Calculated properties

Ca2(O2)Cl3 (space group No. 12)
functional: DFT-r2SCAN
energy separation to the next valence band of the same spin: 0.38 eV

Ca2AgRh3O8 (space group R3m)
functional: DFT-r2SCAN
energy separation to the next valence band of the same spin: 0.00 eV

PbFePuO5 (space group C2/c)
functional: r²SCAN+U
energy separation to the next valence band of the same spin: 0.00 eV

RbVI3 (space group No. 185)
functional: r²SCAN+U+rVV10
energy separation to the next valence band of the same spin: 0.00 eV

Ba2LuNpO6 (space group No. 225)
functional: DFT-r2SCAN
energy separation to the next valence band of the same spin: 0.66 eV

AcPuN3 (space group No. 12)
functional: DFT-r2SCAN
energy separation to the next valence band of the same spin: 0.06 eV

Ag2RuF6 (space group C2/m)
functional: DFT-r2SCAN
energy separation to the next valence band of the same spin: 0.58 eV

InCrO4 (space group No. 63)
functional: r²SCAN+U
energy separation to the next valence band of the same spin: 2.11 eV

Rb2HgPdF6 (space group No. 225)
functional: DFT-r2SCAN
energy separation to the next valence band of the same spin: 0.76 eV

TlCoCrSe3 (space group P21/m)
functional: DFT-r2SCAN
energy separation to the next valence band of the same spin: 0.04 eV

CuFeAsO6 (space group C2/c)
functional: r²SCAN+U
energy separation to the next valence band of the same spin: 0.08 eV

YbPS4 (space group No. 142)
functional: DFT-r2SCAN
energy separation to the next valence band of the same spin: 0.00 eV

Na2TlCeI6 (space group No. 146)
functional: r²SCAN+U
energy separation to the next valence band of the same spin: 0.19 eV
splitting between the highest spin-up and highest spin-down valence states: 0.18 eV

Ba2NiZrS5 (space group Cmc21)
functional: r²SCAN+rVV10
energy separation to the next valence band of the same spin: 0.07 eV

UCl3·6H2O (space group No. 13)
functional: r²SCAN+rVV10
energy separation to the next valence band of the same spin: 0.00 eV

Cd2MnTe3 (space group P3m1)
functional: r²SCAN+rVV10
energy separation to the next valence band of the same spin: 0.01 eV

Ba2CaPuO6 (space group No. 12)
functional: DFT-r2SCAN
energy separation to the next valence band of the same spin: 0.89 eV

K3RuCl2F6 (space group No. 164)
functional: DFT-r2SCAN
energy separation to the next valence band of the same spin: 0.00 eV

K2Tl3PuO6 (space group No. 12)
functional: DFT-r2SCAN
energy separation to the next valence band of the same spin: 0.23 eV

K2Sm2PaSe6 (space group No. 12)
functional: r²SCAN+rVV10
energy separation to the next valence band of the same spin: 1.81 eV
splitting between the highest spin-up and highest spin-down valence states: 1.75 eV

Tl2Dy2NpS6 (space group No. 12)
functional: r²SCAN+rVV10
energy separation to the next valence band of the same spin: 0.01 eV

MgPu2O8 (space group No. 12)
functional: DFT-r2SCAN
energy separation to the next valence band of the same spin: 0.00 eV

Cs2RbNpCl6 (space group No. 14)
functional: r²SCAN+rVV10
energy separation to the next valence band of the same spin: 0.00 eV

YMnF7 (space group No. 14)
functional: r²SCAN+U
energy separation to the next valence band of the same spin: 0.00 eV